ωB97M-V//ωB97X-D3(BJ) run on the gas-phase dissociation SnBrI3 → SnBrI2 + I (remark: not checked against measurements) finished: bond dissociation energy at 0 K = 2.22 eV
B2GP-PLYP-D3(BJ)//ωB97X-D3(BJ) run on the gas-phase dissociation CoF2(NH2) → CoF2 + NH2 (remark: not checked against measurements) finished: bond dissociation energy at 0 K = 1.40 eV
PBE0-D3(BJ)//ωB97X-D3(BJ) run on gas-phase dissociation As(NMe2)2 → As(NMe2) + NMe2 (remark: not checked against measurements; a ground state's spin is unsure) finished: bond dissociation energy at 0 K = 2.26 eV
ωB97M-V//ωB97X-D3(BJ) run on gas-phase dissociation GeH2(NMe3) → GeH2 + NMe3 (remark: not checked against measurements) finished: bond dissociation energy at 0 K = 1.15 eV
ωB97M-V//ωB97X-D3(BJ) run on F atom loss from gaseous CF2ClI to form CFClI (remark: not checked against measurements) finished: bond dissociation energy at 0 K = 4.86 eV
PBE0-D3(BJ)//ωB97X-D3(BJ) run on the gas-phase dissociation IrHF2 → IrF2 + H (remark: not checked against measurements) finished: bond dissociation energy at 0 K = 2.72 eV
CCSD(T)//ωB97X-D3(BJ) run on the gas-phase dissociation RuMeF → RuF + CH3 (remark: not checked against measurements) finished: bond dissociation energy at 0 K = 2.65 eV
B2GP-PLYP-D3(BJ)//ωB97X-D3(BJ) run on the gas-phase dissociation TaCl4(dmp) → TaCl4 + dmp, dmp: 3-dimethylaminopropyl (remark: not checked against measurements) finished: bond dissociation energy at 0 K = 3.45 eV
r2SCAN-D4//ωB97X-D3(BJ) run on the gas-phase dissociation Rh(C5Me5)(CO) → Rh(CO) + C5Me5 (remark: not checked against measurements; a ground state's spin is unsure) finished: bond dissociation energy at 0 K = 2.99 eV
B2GP-PLYP-D3(BJ)//ωB97X-D3(BJ) run on gas-phase dissociation IrCp(CO)2 → IrCp(CO) + CO (remark: not checked against measurements; a ground state's spin is unsure) finished: bond dissociation energy at 0 K = 3.24 eV
r2SCAN-D4//ωB97X-D3(BJ) run on the gas-phase dissociation SiH2(NH2)2 → SiH2(NH2) + NH2 (remark: not checked against measurements) finished: bond dissociation energy at 0 K = 4.25 eV
B2GP-PLYP-D3(BJ)//ωB97X-D3(BJ) run on H atom loss from gaseous H3PO4 to form HOPO2OH, parent molecule: phosphoric acid (remark: not checked against measurements) finished: bond dissociation energy at 0 K = 4.77 eV
CCSD(T)//ωB97X-D3(BJ) run on H atom loss from gaseous SbH2Br to form SbHBr (remark: not checked against measurements) finished: bond dissociation energy at 0 K = 2.68 eV
r2SCAN-D4//ωB97X-D3(BJ) run on gas-phase dissociation InMe3(NHMe2) → InMe3 + HNMe2 (remark: not checked against measurements) finished: bond dissociation energy at 0 K = 0.80 eV
CCSD(T)//ωB97X-D3(BJ) run on the gas-phase dissociation TeHEt → TeEt + H (remark: not checked against measurements) finished: bond dissociation energy at 0 K = 2.71 eV
ωB97M-V//ωB97X-D3(BJ) run on F atom loss from gaseous WHF3 to form WHF2 (remark: not checked against measurements; a ground state's spin is unsure) finished: bond dissociation energy at 0 K = 5.60 eV
PBE0-D3(BJ)//ωB97X-D3(BJ) run on gas-phase dissociation HfCpF3 → HfCpF2 + F (remark: not checked against measurements) finished: bond dissociation energy at 0 K = 6.57 eV
B2GP-PLYP-D3(BJ)//ωB97X-D3(BJ) run on gas-phase dissociation SnHEt2 → SnEt2 + H (remark: not checked against measurements) finished: bond dissociation energy at 0 K = 1.88 eV
PBE0-D3(BJ)//ωB97X-D3(BJ) run on gas-phase dissociation GaMe(hfac) → GaMe + hfac, hfac: hexafluoroacetylacetonato (remark: not checked against measurements) finished: bond dissociation energy at 0 K = 3.40 eV
r2SCAN-D4//ωB97X-D3(BJ) run on O atom loss from gaseous ZrOCl to form ZrCl (remark: not checked against measurements; a ground state's spin is unsure) finished: bond dissociation energy at 0 K = 7.82 eV
r2SCAN-D4//ωB97X-D3(BJ) run on F atom loss from gaseous SiH2FCl to form SiH2Cl (remark: not checked against measurements) finished: bond dissociation energy at 0 K = 6.42 eV
B2GP-PLYP-D3(BJ)//ωB97X-D3(BJ) run on gas-phase dissociation SiMe3(tBu) → SiMe2(tBu) + CH3 (remark: not checked against measurements) finished: bond dissociation energy at 0 K = 3.84 eV
PBE0-D3(BJ)//ωB97X-D3(BJ) run on reaction In(OH)2(g) → In(OH)(g) + OH(g) (remark: not checked against measurements) finished: bond dissociation energy at 0 K = 1.72 eV
r2SCAN-D4//ωB97X-D3(BJ) run on splitting of NbI(g) into atomic niobium and atomic iodine (remark: not checked against measurements; includes a large, rough spin-orbit shift) finished: bond dissociation energy at 0 K = 3.17 eV
r2SCAN-D4//ωB97X-D3(BJ) run on the gas-phase dissociation CF2ClI → CF2I + Cl (remark: not checked against measurements) finished: bond dissociation energy at 0 K = 3.23 eV
CCSD(T)//ωB97X-D3(BJ) run on gas-phase dissociation AlHMeCl → AlHCl + CH3 (remark: not checked against measurements) finished: bond dissociation energy at 0 K = 3.53 eV
ωB97M-V//ωB97X-D3(BJ) run on reaction NiCl2(PH3)(g) → NiCl2(g) + PH3(g) (remark: not checked against measurements) finished: bond dissociation energy at 0 K = 0.76 eV
B2GP-PLYP-D3(BJ)//ωB97X-D3(BJ) run on the gas-phase dissociation Mg(NH2)2 → Mg(NH2) + NH2 (remark: not checked against measurements) finished: bond dissociation energy at 0 K = 3.55 eV
PBE0-D3(BJ)//ωB97X-D3(BJ) run on I atom loss from gaseous CBr2I2 to form CBr2I (remark: not checked against measurements) finished: bond dissociation energy at 0 K = 1.54 eV
r2SCAN-D4//ωB97X-D3(BJ) run on gas-phase dissociation AlMe2(OiPr) → AlMe2 + OiPr (remark: not checked against measurements) finished: bond dissociation energy at 0 K = 4.80 eV
PBE0-D3(BJ)//ωB97X-D3(BJ) run on the gas-phase dissociation n-C3F7 → CF3CF2CF + F, parent molecule: heptafluoropropyl radical (remark: not checked against measurements) finished: bond dissociation energy at 0 K = 5.02 eV
CCSD(T)//ωB97X-D3(BJ) run on gas-phase dissociation GaHEt2 → GaEt2 + H (remark: not checked against measurements) finished: bond dissociation energy at 0 K = 3.43 eV